Computed values

* rhombohedral LiInO₂ (R3̄m): PBEsol+D3 elastic tensor component C33 140.4 GPa, elastic tensor component C44 41.24 GPa, VRH Poisson's ratio 0.274, speed of sound (longitudinal, polycrystalline) 5.460 km/s, S-wave velocity of the polycrystalline material 3.045 km/s, Debye temperature from elastic constants 456.6 K
* trigonal TlCaRhI₆ (P312): revPBE0 elastic tensor component C33 10.48 GPa, elastic tensor component C44 3.41 GPa, VRH Poisson's ratio 0.319, speed of sound (longitudinal, polycrystalline) 1.859 km/s, S-wave velocity of the polycrystalline material 0.959 km/s, Debye temperature from elastic constants 90.28 K
* trigonal PbWF₆ (P312): DFT (PBEsol) elastic tensor component C33 53.08 GPa, elastic tensor component C44 22.07 GPa, VRH Poisson's ratio 0.369, speed of sound (longitudinal, polycrystalline) 2.372 km/s, S-wave velocity of the polycrystalline material 1.079 km/s, Debye temperature from elastic constants 140.3 K
* LiGaSe2 (I-42d): DFT (PBEsol) elastic tensor component C33 53.07 GPa, elastic tensor component C44 26.35 GPa, max. Γ phonon freq. (computed cell) 341.4 cm⁻¹, VRH Poisson's ratio 0.307, speed of sound (longitudinal, polycrystalline) 3.808 km/s, S-wave velocity of the polycrystalline material 2.008 km/s
* trigonal Pt₉MgAl₂ (P3̄m1): r2SCAN meta-GGA elastic tensor component C33 387.6 GPa, elastic tensor component C44 81.18 GPa, VRH Poisson's ratio 0.326, speed of sound (longitudinal, polycrystalline) 4.556 km/s, S-wave velocity of the polycrystalline material 2.316 km/s, Debye temperature from elastic constants 314.3 K
* tetragonal CaOs₂Al₃ (P4/mmm): DFT (PBEsol) elastic tensor component C33 149.5 GPa, elastic tensor component C44 83.79 GPa, VRH Poisson's ratio 0.253, speed of sound (longitudinal, polycrystalline) 5.013 km/s, S-wave velocity of the polycrystalline material 2.881 km/s, Debye temperature from elastic constants 375.5 K
* tetragonal AgHg₂BS₄ (I4̄): DFT (PBEsol) elastic tensor component C33 95.72 GPa, elastic tensor component C44 27.52 GPa, VRH Poisson's ratio 0.366, speed of sound (longitudinal, polycrystalline) 3.991 km/s, S-wave velocity of the polycrystalline material 1.834 km/s, Debye temperature from elastic constants 225.8 K
* trigonal WNbS₂Se₂ (P3m1): rVV10 elastic tensor component C33 60.12 GPa, elastic tensor component C44 10.24 GPa, VRH Poisson's ratio 0.269